tetragonal Na₄MoFe₂As₄ (P4̄2m) | r2SCAN+rVV10 | energy relative to the most stable decomposition products 13 meV per atom